We ran RPBE-D3//r2SCAN+rVV10 on SiMe3F adsorbed on Si(100)-(2×1), with one Cl on each dimer atom (coverage 0.85 per nm², intact) (remark: not checked against measurements) and found that its adsorption energy (negative if bound) is -0.26 eV. When SiMe3Cl adsorbed on fluorinated monoclinic HfO2(-111), with 18.3 F per nm² (coverage 0.76 per nm², intact) is calculated with RPA+rSE@PBEsol//r2SCAN+rVV10 (remark: not checked against measurements; the surface is metastable, as it has a lower form; a bond of the surface opens), the adsorption energy (negative if bound) is -0.54 eV. We ran RPBE-D3//r2SCAN+rVV10 on SiCl$_4$ adsorbed on Si-CH$_3$-terminated a-SiO$_2$ (4.1 Si-CH$_3$ nm⁻²) (coverage 0.69 per nm², intact) (remark: not checked against measurements; one small patch, and a learned potential made the glass; at best metastable, as a reacted form is lower in r2SCAN+rVV10) and found that its adsorption energy (negative if bound) is -0.43 eV. We ran RPBE-D3//r2SCAN+rVV10 on TaCl$_5$ precursor or reactant on an unpassivated α-Al$_2$O$_3$(0001) surface (coverage 0.73 per nm², intact) (remark: not checked against measurements) and found that its adsorption energy (negative if bound) is -2.41 eV.